1. PbZnSeTe [R3m]: DFT-PBE harmonic average of the effective mass of holes over crystal directions 0.413 m0
2. AlPb2NbO6 [Pmm2], on the lattice of ScPb2NbO6: DFT-r2SCAN harmonic average of the effective mass of holes over crystal directions 0.722 m0
3. Ge3Si3N8 [R-3m]: GLLB-SC harmonic average of the effective mass of holes over crystal directions 0.810 m0
4. InGaB2N4 [Pm]: DFT (LDA) harmonic average of the effective mass of holes over crystal directions 0.488 m0
5. HfZrS4 [P-3m1]: PBE+D3(BJ) harmonic average of the effective mass of holes over crystal directions 0.640 m0
6. MgHgZnTe3 [Cm], on the lattice of CdHgZnTe3: DFT-PBEsol harmonic average of the effective mass of holes over crystal directions 0.169 m0
7. lead zirconate titanate 50/50 [P4mm], -3% uniaxial strain along [110]: DFT-PBEsol (remark: doubtful: it relaxed to a cell whose proportions differ from the given one's by over 8%) harmonic average of the effective mass of holes over crystal directions 0.497 m0, E_strain 6.273 meV/atom, uniaxial stress (+ tensile, − compressive) -4.767 GPa
8. Ag2GeO2 [C2/c], +1% uniaxial strain along [001]: DFT-PBEsol harmonic average of the effective mass of holes over crystal directions 0.812 m0, E_strain 0.369 meV/atom, uniaxial stress (+ tensile, − compressive) 0.983 GPa
9. W2Mo2S7Se [Pm], -2% uniaxial strain along [010]: PBE+D3(BJ) harmonic average of the effective mass of holes over crystal directions 0.758 m0, E_strain 5.416 meV/atom, uniaxial stress (+ tensile, − compressive) -4.867 GPa
10. Rb2KInF6 [Fm-3m], +3.6% biaxial strain in the (001) plane, other dimensions held: DFT-r2SCAN harmonic average of the effective mass of holes over crystal directions 2.529 m0, E_strain 11.50 meV/atom, avg. in-plane stress (+ = tension) 2.833 GPa
11. GeCr2SiSe6 [R3]: rVV10 harmonic average of the effective mass of holes over crystal directions 2.151 m0, G_VRH 19.80 GPa, Young's modulus (Voigt–Reuss–Hill average) 50.57 GPa, C11 117.3 GPa, C12 30.79 GPa, C13 15.66 GPa
12. 24R-carborundum [R3m], at 4 GPa: DFT-PBE harmonic average of the effective mass of holes over crystal directions 0.623 m0; vs measured: SiC (6H, P63mc) at ambient pressure: hole mass = 1 m_e
13. cubic potassium hexabromotellurate(IV): DFT-PBEsol harmonic average of the effective mass of holes over crystal directions 1.554 m0
14. Ga3InAlN5 [Cm]: DFT-r2SCAN harmonic average of the effective mass of holes over crystal directions 0.593 m0
15. MgSn2O3, sheet, +4% uniaxial strain along a shortest lattice vector: DFT-PBE (remark: doubtful) harmonic average of the effective mass of holes over crystal directions 6.201 m0
16. NaCl-type rubidium bromide, -1% biaxial strain in the (001) plane: DFT-PBE harmonic average of the effective mass of holes over crystal directions 1.346 m0
17. titanium orthosilicate [P-3m1], at 4 GPa: DFT-PBE harmonic average of the effective mass of holes over crystal directions 1.133 m0
18. PAsO4 [Pnma], -3% biaxial strain in the (100) plane, other dimensions held: GLLB-SC harmonic average of the effective mass of holes over crystal directions 2.300 m0
19. NaCs3BrICl2 [P4/mmm]: DFT-PBEsol (remark: doubtful) harmonic average of the effective mass of holes over crystal directions 1.068 m0
20. cubic zinc telluride, +3.6% biaxial strain in the (001) plane, other dimensions held: DFT-r2SCAN harmonic average of the effective mass of holes over crystal directions 0.213 m0, E_strain 23.11 meV/atom, avg. in-plane stress (+ = tension) 3.380 GPa; vs measured: unstrained ZnTe (F-43m): hole mass = 0.65 m_e (298 K)
21. Rb2PbO3 [Cmcm]: AM05 (remark: doubtful) harmonic average of the effective mass of holes over crystal directions 2.405 m0
22. InAl3O6 [Cm], +0.5% biaxial strain in the (001) plane: PW91 harmonic average of the effective mass of holes over crystal directions 3.247 m0
23. TiO2(B) [C2/m], +1.5% biaxial strain in the (001) plane: DFT (LDA) (remark: doubtful) harmonic average of the effective mass of holes over crystal directions 4.132 m0; vs measured: unstrained TiO2 (anatase, I41/amd): hole mass = 0.8 m_e
24. Sr2HfTiO6 [Pmm2]: DFT-PBEsol harmonic average of the effective mass of holes over crystal directions 1.354 m0
25. GeSiO4 [P21], -1.6% biaxial strain in the (001) plane: DFT-PBEsol harmonic average of the effective mass of holes over crystal directions 2.574 m0, E_strain 1.648 meV/atom, avg. in-plane stress (+ = tension) -0.767 GPa
26. KAgH2O2 [Pm]: DFT-PBEsol (remark: doubtful) harmonic average of the effective mass of holes over crystal directions 2.733 m0
27. La5YO9 [P3m1], +2.25% shear strain between [0001] and [1-100]: DFT-PBE (remark: doubtful) harmonic average of the effective mass of holes over crystal directions 4.325 m0
28. Ti2N2O [Cmc21]: optB86b-vdW (remark: doubtful) harmonic average of the effective mass of holes over crystal directions 1.972 m0
29. Bi2Te3, sheet: DFT-r2SCAN harmonic average of the effective mass of holes over crystal directions 0.557 m0
30. Sc3Al2N5 [Immm]: DFT-PBEsol harmonic average of the effective mass of holes over crystal directions 0.390 m0
31. TiSn3S4Se4 [Cm]: SCAN harmonic average of the effective mass of holes over crystal directions 0.771 m0
32. MgZn3O4 [Cc], -2% biaxial strain in the (001) plane: GLLB-SC harmonic average of the effective mass of holes over crystal directions 0.985 m0